We ran PET-OMat-S+D3(BJ) (machine-learned potential) on HgZnS2 (P3m1, no. 156) (-3.6% biaxial strain parallel to (0001)) and found that its ΔE vs. the undeformed cell is 20.04 meV atom⁻¹ and its mean in-plane stress σ_∥ (positive = tensile) is -4.077 GPa.
We ran EAM (force field) on Ag2Cu3 (R-3m, no. 166) (sheared by +3.38% between the [1-100] and [0001] axes) and found that its ΔE vs. the undeformed cell is 1.548 meV atom⁻¹ and its shear stress is 0.998 GPa.
When CoAuIn4 (R-3m) (+1.2% biaxial strain in the (10-10) plane) is calculated with CHGNet 0.3.0 (machine-learned potential) (remark: doubtful: it relaxed to a cell whose proportions differ from the given one's by over 8%), the ΔE vs. the undeformed cell is 0.384 meV atom⁻¹ and the mean in-plane stress σ_∥ (positive = tensile) is 0.249 GPa.
When MnP-type PdSi ((001) plane strained biaxially by +1.5%, remaining dimensions unchanged) is calculated with PET-OMAD-S (machine-learned potential), the ΔE vs. the undeformed cell is 6.576 meV atom⁻¹ and the mean in-plane stress σ_∥ (positive = tensile) is 4.577 GPa.
We ran PBEsol on HfWO5 (Pmn21, no. 31) ((010) plane strained biaxially by +1%, remaining dimensions unchanged) and found that its ΔE vs. the undeformed cell is 3.469 meV atom⁻¹ and its mean in-plane stress σ_∥ (positive = tensile) is 4.229 GPa.
We ran PET-OMAD-S+D3(BJ) (machine-learned potential) on Cd2Zn3Se4Te (Imm2, no. 44) (+1.5% biaxial strain parallel to (001)) and found that its ΔE vs. the undeformed cell is 1.890 meV atom⁻¹ and its mean in-plane stress σ_∥ (positive = tensile) is 0.808 GPa.
When wurtzite GaN (P63mc) (+2% uniaxial strain along [1-100], other dimensions held) is calculated with PET-MAD-S 1.6 (machine-learned potential), the ΔE vs. the undeformed cell is 4.806 meV atom⁻¹ and the tension-positive uniaxial stress is 6.701 GPa.
When Zn4S3Se (P3m1, no. 156) (+2% strain along [0001], no Poisson relaxation) is calculated with Stillinger-Weber (force field), the ΔE vs. the undeformed cell is 3.069 meV atom⁻¹ and the tension-positive uniaxial stress is 2.306 GPa.
When Cs2SnPbCl6 (P4/mmm, no. 123) (+2% biaxial strain parallel to (001)) is calculated with PBEsol, the ΔE vs. the undeformed cell is 4.447 meV atom⁻¹ and the mean in-plane stress σ_∥ (positive = tensile) is 1.171 GPa.
When Pb2SnS2Se (Imm2, no. 44) ((001) plane strained biaxially by +3%, remaining dimensions unchanged) is calculated with PBEsol, the ΔE vs. the undeformed cell is 17.44 meV atom⁻¹ and the mean in-plane stress σ_∥ (positive = tensile) is 3.443 GPa.
We ran PBE on Pb2MoWO8 (I-4, no. 82) (-3% strain along [110], no Poisson relaxation) and found that its ΔE vs. the undeformed cell is 5.749 meV atom⁻¹ and its tension-positive uniaxial stress is -4.107 GPa.
We ran PBEsol on BaSrTi2O6 (Imm2, no. 44) ((001) plane strained biaxially by +1.5%, remaining dimensions unchanged) and found that its ΔE vs. the undeformed cell is 6.451 meV atom⁻¹ and its mean in-plane stress σ_∥ (positive = tensile) is 5.457 GPa.
When HgO (P3221, no. 154) (+1.5% strain along [1-100], no Poisson relaxation) is calculated with r²SCAN+D3(BJ)-ATM, the ΔE vs. the undeformed cell is 0.630 meV atom⁻¹ and the tension-positive uniaxial stress is 0.807 GPa.
When TaNb3O8 (Cmmm, no. 65) (sheared by +5.4% between the [010] and [100] axes) is calculated with PET-OMAD-S (machine-learned potential), the ΔE vs. the undeformed cell is 3.888 meV atom⁻¹ and the shear stress is 1.897 GPa.
When Sc4InN5 (C2/m, no. 12) (-1.5% strain along [010], no Poisson relaxation) is calculated with PET-MAD-S 1.6 (machine-learned potential), the ΔE vs. the undeformed cell is 3.349 meV atom⁻¹ and the tension-positive uniaxial stress is -6.281 GPa.
We ran r2SCAN on In4SbP3 (P-43m, no. 215) (+4.5% biaxial strain parallel to (001)) and found that its ΔE vs. the undeformed cell is 26.49 meV atom⁻¹ and its mean in-plane stress σ_∥ (positive = tensile) is 3.216 GPa.
We ran LDA on Al6PAs3Sb2 (Pmm2, no. 25) (ε_[010] = -2.4%, uniaxial) and found that its ΔE vs. the undeformed cell is 4.550 meV atom⁻¹ and its tension-positive uniaxial stress is -2.518 GPa.
We ran SevenNet-0 (machine-learned potential) on AuAg2In3 (Amm2, no. 38) (ε_[100] = +2%, uniaxial) and found that its ΔE vs. the undeformed cell is 1.145 meV atom⁻¹ and its tension-positive uniaxial stress is 0.860 GPa.
We ran MACE-MPA-0+D3(BJ) (machine-learned potential) on MoSeTe (P-6m2, no. 187) (ε_[1-100] = +2.25%, uniaxial) and found that its ΔE vs. the undeformed cell is 4.181 meV atom⁻¹ and its tension-positive uniaxial stress is 2.666 GPa.
When LN-type ZnSnO3 (ε_[11-20] = +2%, uniaxial) is calculated with MACE-MPA-0 (machine-learned potential), the ΔE vs. the undeformed cell is 2.980 meV atom⁻¹ and the tension-positive uniaxial stress is 4.121 GPa.
We ran r2SCAN on MgZnHf2O6 (R3, no. 146) (+0.5% biaxial strain parallel to (11-20)) and found that its ΔE vs. the undeformed cell is 0.493 meV atom⁻¹ and its mean in-plane stress σ_∥ (positive = tensile) is 1.571 GPa.
We ran rigid-ion Morse (force field) on GeSi2O6 (C2) (+2% biaxial strain in the (001) plane) and found that its ΔE vs. the undeformed cell is 2.464 meV atom⁻¹ and its mean in-plane stress σ_∥ (positive = tensile) is 1.424 GPa.
We ran SevenNet-l3i5 (machine-learned potential) on Nb5MoC3N3 (P3m1, no. 156) ((0001) plane strained biaxially by +1.5%, remaining dimensions unchanged) and found that its ΔE vs. the undeformed cell is 9.672 meV atom⁻¹ and its mean in-plane stress σ_∥ (positive = tensile) is 9.149 GPa.
When Mg6CuSn (Amm2, no. 38) (+1% biaxial strain parallel to (001)) is calculated with PBE (remark: doubtful), the ΔE vs. the undeformed cell is 1.028 meV atom⁻¹.